Calculated properties

According to MS-PBEl, AgAl$_7$ [Fmmm, No. 69] has a density of states within about 0.2 eV of the Fermi level of 0.343 states/eV per atom.
At the PET-OMAD-S+D3(BJ) (machine-learned potential) level, TiAs2S6 [R3] (-0.75% biaxial strain in the (0001) plane) (remark: without LO-TO splitting) shows a highest zone-center phonon of 413 cm-1.
At the PBEsol level, KNa2Au3BiSb [R3m] shows a lowest optical phonon at the zone centre (negative if imaginary) of 40.65 cm⁻¹.
At the rVV10 level, FeC2N2S2 [C2/m] (+0.75% uniaxial strain along [100]) (remark: not the ground state; without LO-TO splitting) shows a highest zone-center phonon of 2047 cm-1.
According to r²SCAN+D3(BJ), O$_2$SrTl$_2$ [R-3m, No. 166] has a density of 8.489 g/cm³, a mean distance to the nearest neighbour of 2.547 Å, a lattice constant a of 3.609 Å, a lattice constant c of 27.48 Å and a mean distance from the Sr site to its 6 nearest neighbours of 2.524 Å.
According to r²SCAN, AlAs$_2$BaO$_8$ [P-3m1, No. 164] (using the BaAlP$_2$O$_8$ cell parameters) has a density of states within about 0.4 eV of the Fermi level of 0.519 states/eV per atom.
At the WC level, ordered K$_2$NaP$_{0.5}$As$_{0.5}$ [P-6m2, No. 187] shows a volume of 31 Å³/atom.
According to r²SCAN, AlN$_2$Ta$_4$Zn [P-6m2, No. 187] has a volume of 14 Å³/atom.